When Rh on Hf's site in monoclinic HfO2 (space group P21/c) (net spin 1 μB at charge 0 and 0 μB at charge -1) is calculated with DD-r²SCAN (remark: such values missed their lab check), the structural relaxation energy of the q = 0 state from the atomic positions of the q = -1 state is 0.81 eV, the Huang–Rhys factor in charge state 0, starting from the geometry of charge state -1 is 15, the effective phonon frequency ħΩ for charge state 0 in the 0/-1 configuration coordinate diagram is 45 meV, the structural relaxation energy of the q = -1 state from the atomic positions of the q = 0 state is 0.85 eV, the Huang–Rhys factor in charge state -1, starting from the geometry of charge state 0 is 16 and the effective phonon frequency ħΩ for charge state -1 in the 0/-1 configuration coordinate diagram is 45 meV.